Pd3Mn2Fe2 [No. 160] / MACE-MPA-0 (machine-learned potential) (remark: not the ground state) / K0 111 GPa
titanium monosulphide [No. 187] / vdW-DF-cx / K0 152 GPa
SnZr2 [No. 129], at the lattice parameters of Zr2Ge / PBEsol / K0 181 GPa
RhCa8 [No. 225] / HSE06 / K0 18 GPa
LiLaTe2 [R-3m] / MACE-MPA-0+D3(BJ) (machine-learned potential) / K0 36 GPa
SnAgPd2 [No. 123] / MACE-MPA-0 (machine-learned potential) / K0 111 GPa
Co9Cr2Ti [No. 123] / MACE-MPA-0 (machine-learned potential) / K0 193 GPa
MoNb2O8 [No. 12] / PET-OMAD-S (machine-learned potential) / K0 192 GPa
MgNi8 [No. 139] / MACE-MPA-0 (machine-learned potential) / K0 160 GPa
CdCa2O3 [No. 164], at the lattice parameters of Ca2MgO3 / PBEsol / K0 187 GPa
Al2InSb3 [No. 44] / r2SCAN / K0 52 GPa
Al4Co8Nb3Ta [No. 221] / MACE-MPA-0 (machine-learned potential) / K0 217 GPa
CoRu5W2 [No. 38] / r2SCAN / K0 327 GPa
CsHfCl3 [P63/mmc] / MACE-MPA-0 (machine-learned potential) / K0 24 GPa
AgCsSe [No. 63] / PBEsol / K0 14 GPa
TaRuCoNi [Pmmm] / MACE-MPA-0 (machine-learned potential) / K0 247 GPa
Heusler GaRu2Ti / r2SCAN / K0 232 GPa
HgCa2O2I2 [No. 12] / MACE-MPA-0+D3(BJ) (machine-learned potential) / K0 43 GPa
MnCoSi [I4mm], on the lattice of MnCoGe / PBEsol / K0 126 GPa
ZnV3N2 [No. 194] / PET-MAD-S 1.6 (machine-learned potential) / K0 175 GPa
InIr4Y2Ge3 [No. 115] / PET-OMat-S (machine-learned potential) / K0 144 GPa
Co2NiSi2 [No. 51] / PET-OMat-S (machine-learned potential) / K0 201 GPa
Pb5Pt2 [No. 166], at the lattice parameters of Pt2Sn5 / PBEsol / K0 128 GPa
Cu2Ru3Ba [No. 191] / HSEsol / K0 154 GPa
CdTiTeO6 [P-31c] / SevenNet-l3i5 (machine-learned potential) / K0 103 GPa
ZnBa2SeO6 [No. 225] / LDA / K0 140 GPa
Hf5C4N [R-3m] / PBEsol / K0 254 GPa
RhCo2Fe [No. 119] / SevenNet-l3i5 (machine-learned potential) / K0 172 GPa
Ca2Pt2Li [Immm] / PBEsol / K0 71 GPa
Cr5Nb [No. 65] / SevenNet-l3i5 (machine-learned potential) / K0 198 GPa
KGdSe2 [No. 166], at the lattice parameters of GdTlSe2 / PBEsol / K0 41 GPa
Sc2TaCo [Imm2] / r2SCAN / K0 103 GPa